Computed values

PBEsol run on HfZr2TiN4 [Pmm2], +2% biaxial strain in the (001) plane, other dimensions held finished: energy relative to the unstrained cell = 17.37 meV/atom, mean in-plane stress, positive in tension = 12.15 GPa
r²SCAN run on ThOs2Si2 [I4/mmm], +1.5% uniaxial strain along [001] finished: lowest optical phonon at the zone centre (negative if imaginary) = 94.81 cm⁻¹